First-principles data

- bare, unpassivated (0001) surface of the α polymorph of Al2O3, surface Al atom (bonded to 3 O, and to N of the adsorbate; 0.3 Å above the adsorbate-free surface's top heavy atom) beside reacted SiH3(NEt2) (split into C4H12NSi (on Al and O) and H (on Al)), areal coverage of 0.73 per square nanometer: r2SCAN ΔSCF on r2SCAN+rVV10 geometries (remark: its lab check passed, but had no case like this; other products may be lower) aluminum 2p3/2 core-electron binding energy shift (ΔCEBE) from the same level in the substrate -0.55 eV, Al 2p3/2 XPS shift due to initial-state effects, measured from the substrate's own peak -0.76 eV, final-state contribution to the Al 2p3/2 core-level shift relative to the substrate peak 0.21 eV